Calculated properties

When ordered Mg0.5Zn0.5O [P3m1, No. 156] (2 + 2 superlattice) is calculated with DFT-r2SCAN, the bulk modulus is 137 GPa.
We ran DFT-r2SCAN on GdCuSi [P63/mmc, No. 194] and found that its formation enthalpy is -0.68 eV atom⁻¹.
When ordered Cs0.5K0.5VN2 [F-43m, No. 216] is calculated with SevenNet-0 (machine-learned potential), the vL (polycrystal) is 6.188 km s⁻¹, the polycrystalline shear wave velocity is 2.706 km s⁻¹ and the Debye characteristic temperature from elastic data is 346.2 K.
When SbP5 [Cm, No. 8] is calculated with DFT-PBEsol, the electronic DOS in a window of about ±0.4 eV centered on the Fermi energy is 0.168 states/eV per atom.
When ordered Zr0.5Ti0.5SeS [P2/m, No. 10] (2 + 2 superlattice) is calculated with r²SCAN+D3(BJ), the formation enthalpy is -1.56 eV atom⁻¹.
We ran rev-vdW-DF2 on ordered Hf0.25Zr0.25Ti0.5Te2 [P2/m, No. 10] (2 + 2 superlattice) and found that its electronic DOS in a window of about ±0.4 eV centered on the Fermi energy is 0.455 states/eV per atom.
We ran DFT-r2SCAN on Pb3SnSe2S2 [Pmm2] (1 + 1 superlattice) and found that its average bond length from Se to its 6 closest atoms is 3.042 Å.
We ran DFT-PBEsol on ordered CuCNSe0.5S0.5 [Pm, No. 6] (1 + 1 superlattice) and found that its static dielectric constant κ is 5.9.